the YGa<sub>6</sub>/GaSb(001) interface was studied in r²SCAN with HSE06 band edges (remark: this method failed its lab check), where its electron barrier equals 0.44 eV and its hole barrier equals 0.10 eV.

Within r²SCAN+rVV10, the Al<sub>3</sub>Sc(111)–Ti-ended TiB<sub>2</sub>(0001) interface is found to have a work of separation of 3.87 J/m², a work of adhesion (at most twice the metal's surface energy) of 3.00 J/m², a contact angle of 0 degrees and a spacing of 2.41 Å.

ML WSSe (Se side down) on a NbN(100) electrode was studied in r²SCAN+rVV10 with HSE06 band edges (remark: this method failed a lab check: a barrier's change between two contacts, against spectra), where its electron barrier equals 0.343 eV and its hole barrier equals 1.587 eV.

cubic LaTe(100) on a rhombohedral LaAlO<sub>3</sub>(11-20) substrate was studied in r²SCAN+rVV10 with HSE06 band edges (remark: this method failed a lab check: a barrier's change between two metals on one substrate), where its electron barrier equals 0.67 eV and its hole barrier equals 4.58 eV.

Within r²SCAN+rVV10, P42/mnm MoO2(101) on P63/mmc BaAgSb(0001) (remark: this method failed a lab check: work of separation) is found to have a work of separation of 1.03 J/m².

Within r²SCAN with HSE06 band edges, YB12 on AlGaN2(000-1) (remark: this method failed its lab check) is found to have an electron barrier of 0.70 eV and a hole barrier of 3.48 eV.

Within r²SCAN+rVV10, cubic GaAs(110) grown on orthorhombic ScAlO<sub>3</sub>(100) is found to have a work of separation of 0.59 J/m², a shortest distance across of 1.96 Å and an interface dipole of 0.75 eV.

the Zr<sub>2</sub>Pd/diamond(110) interface was studied in r²SCAN, where its interface energy equals 2.75 J/m².

ML PdS<sub>2</sub> on a NiTe<sub>2</sub> electrode was studied in r²SCAN+rVV10 with HSE06 band edges (remark: this method failed a lab check: a barrier's change between two contacts, against spectra), where its electron barrier equals 0.637 eV and its hole barrier equals 1.60 eV.

the a-SiO<sub>0.44</sub>N<sub>1.04</sub>/InGaAs<sub>2</sub> interface was studied in dielectric-dependent PBE0 (remark: a learned potential made the glass; this method failed its lab check), where its theoretical insulator gap equals 5.788 eV.

the Pt<sub>3</sub>Zn/β-Ga<sub>2</sub>O<sub>3</sub>(100) interface was studied in r²SCAN, where its interface energy equals 1.68 J/m².

Within r²SCAN+rVV10 with HSE06 band edges, P63mc Ru7B3(11-20) on Cmcm InBr(110) (remark: this method failed a lab check: a barrier's change between two metals on one substrate) is found to have an electron barrier of 1.06 eV and a hole barrier of 0.25 eV.